Simulation summary

## H₆K₂Ti [#189]
PBEsol+DMFT results
largest screened d-shell local moment in the paramagnetic phase: 0.000 μB
largest instantaneous d-electron local moment: 1.562 μB

## LaNiP₂Ru [#119]
PBEsol+DMFT results
largest screened d-shell local moment in the paramagnetic phase: 0.159 μB
largest instantaneous d-electron local moment: 1.465 μB
m*/m_band: 1.187

## AlCr₂N₃Y₆ [#12]
PBEsol+DMFT results
remark: not the ground state
largest screened d-shell local moment in the paramagnetic phase: 4.624 μB
largest instantaneous d-electron local moment: 4.673 μB

## Co₂Fe₂MnSc [#44]
PBEsol+DMFT results
largest screened d-shell local moment in the paramagnetic phase: 3.718 μB
largest instantaneous d-electron local moment: 3.841 μB

## MoN₂ (molybdenum dinitride) [#194]
PBEsol+DMFT results
largest screened d-shell local moment in the paramagnetic phase: 0.063 μB
largest instantaneous d-electron local moment: 1.666 μB

## PdPtRhSc [#47]
PBEsol+DMFT results
largest screened d-shell local moment in the paramagnetic phase: 0.158 μB
largest instantaneous d-electron local moment: 1.198 μB
m*/m_band: 1.128

## VS (vanadium monosulfide) [#187]
PBEsol+DMFT results
largest screened d-shell local moment in the paramagnetic phase: 0.303 μB
largest instantaneous d-electron local moment: 1.905 μB
m*/m_band: 1.344

## MoSiW [#59]
PBEsol+DMFT results
largest screened d-shell local moment in the paramagnetic phase: 0.106 μB
largest instantaneous d-electron local moment: 1.726 μB
m*/m_band: 1.089